First-principles data

crystal & system & functional & remark & result \\
\hline
bare monoclinic ZrO2(-111) & surface Zr atom (bonded to 5 O, and to O of the adsorbate; 1.1 Å below the adsorbate-free surface's top heavy atom) beside intact adsorbed CF3COOH, coverage 0.75 per nm² & r²SCAN ΔSCF on r²SCAN+rVV10 geometries & its lab check passed, but had no case like this; at best metastable, as a reacted form is lower; a bond of the surface opens; less sure for a transition metal in a compound & ΔE$_{B}$(Zr 3d5/2) relative to the substrate line -0.06 eV; Zr 3d5/2 CLS in the initial-state approximation, relative to the substrate peak -0.22 eV; Zr 3d5/2 final-state shift vs. the substrate line 0.16 eV \\
hydroxylated anatase TiO$_{2}$(001) at a terminal OH coverage of 4.7 nm⁻² & Zr atom (in C8H26N4Zr; bonded to 4 N, and to 2 O of the surface) of reacted Zr(NMe2)4 (turned into C8H26N4Zr (with H2 from the slab, on O)), adsorbed at an areal density of 0.78/nm² & r²SCAN ΔSCF on r²SCAN+rVV10 geometries & not checked against measurements; the real surface's full reconstruction is left out; other products may be lower; less sure for a transition metal in a compound & ΔBE(Zr 3d5/2) relative to Zr bonded to 4 N in gas-phase Zr(NMe2)4 1.36 eV; initial-state part of the Zr 3d5/2 shift (relative to Zr bonded to 4 N in gaseous Zr(NMe2)4) 2.25 eV; final-state (screening) part of the Zr 3d5/2 shift (relative to Zr bonded to 4 N in gaseous Zr(NMe2)4) -0.89 eV \\
clean monoclinic HfO$_{2}$($\bar{1}$11) slab & Zr atom (in Cl3Zr; bonded to 3 Cl, and to 2 O of the surface) of the adsorbed product of the step ZrCl4 → ZrCl3* + Cl*, adsorbed at an areal density of 0.76/nm² & HSE06 ΔSCF on r²SCAN+rVV10 geometries & not checked against measurements; the product may have lower forms; less sure for a transition metal in a compound & XPS chemical shift of Zr 3d5/2 vs. Zr bonded to 4 Cl in ZrCl$_{4}$(g) -1.70 eV \\
α-cristobalite SiO2(101) with 4.9 single silanols per nm² & Zr atom (in a molecule with no bond to the surface; bonded to 4 N) of intact adsorbed Zr(NEtMe)4, coverage 0.61 per nm² & HSE06 ΔSCF on r²SCAN+rVV10 geometries & not checked against measurements; at best metastable, as a reacted form is lower; less sure for a transition metal in a compound & core-level Zr 3d5/2 binding-energy shift (relative to Zr bonded to 4 N in gaseous Zr(NEtMe)4) 0.30 eV \\